First-principles data

compound	space group	theory	result
Rh3InBi2	P-6c2, hexagonal	rev-vdW-DF2	formation energy -0.13 eV per atom
MnNiSn	F-43m, cubic	r2SCAN, with independent particles	film's extinction coefficient k at 193 nm 1.94; film's refractive index n at 193 nm 1.21; thickness for an optical density of 3 at 193 nm 57 nm